Simulation summary

formula; system; theory; remark; result
substrate-free ZrO2 film 6 cation layers thick, cut parallel to the (010) plane of the monoclinic P21/c crystal; at -1.5% biaxial strain, bare; r²SCAN+rVV10; "the same calculation in HSE06 missed its lab check; the k-mesh can miss a band edge"; ionisation energy from the bulk band edge (mean of both faces) 8.25 eV
a free-standing (010) film of 2 cation layers cut from polar orthorhombic (Pmn21) HfO2; indexed on a 3.4 × 5.1 × 3.8 Å cell, bare; one-shot HSE06 on r²SCAN+rVV10 orbitals and geometries; "not checked against measurements; the k-mesh can miss a band edge"; "VBM depth below the mean vacuum level of the two faces 9.03 eV; Eea averaged over the two sides 2.61 eV; theoretical electronic band gap (counting any surface states) 6.42 eV"